First-principles data

- C49 ZrSi2: DFT (r2SCAN) electron-phonon resistivity at 300 K 17.0 μΩ·cm; vs experiment: resistivity = 35 μΩ cm
- BaIr2P2 (I4/mmm): DFT (r2SCAN) electron-phonon resistivity at 300 K 37.0 μΩ·cm
- hexagonal Zr3NiRhPdAl3 (P-6): DFT (r2SCAN) electron-phonon resistivity at 300 K 44.0 μΩ·cm
- hexagonal LaNiCu4 (P-6m2): DFT (r2SCAN) electron-phonon resistivity at 300 K 22.0 μΩ·cm
- rhombohedral PtTe (R-3m): DFT (r2SCAN) electron-phonon resistivity at 300 K 13.0 μΩ·cm
- ThCo (Cmcm): DFT (r2SCAN) electron-phonon resistivity at 300 K 18.0 μΩ·cm
- NiAs-type TiAs (P63/mmc): DFT (r2SCAN) electron-phonon resistivity at 300 K 33.0 μΩ·cm
- tetragonal TiAl3 (I4/mmm): DFT (r2SCAN) electron-phonon resistivity at 300 K 14.0 μΩ·cm; vs experiment: TiAl3 (phase not stated): resistivity = 16.5 μΩ cm (fused sample)
- SnTaS2 (P63/mmc): PBEsol with spin–orbit coupling electron-phonon resistivity at 300 K 29.0 μΩ·cm
- Nb4Ni2N (Fd-3m): DFT (r2SCAN) electron-phonon resistivity at 300 K 96.0 μΩ·cm
- tetragonal La5PtSe4 (I4/mmm): DFT (r2SCAN) electron-phonon resistivity at 300 K 66.0 μΩ·cm
- InTe (Fm-3m): PBEsol with spin–orbit coupling electron-phonon resistivity at 300 K 19.0 μΩ·cm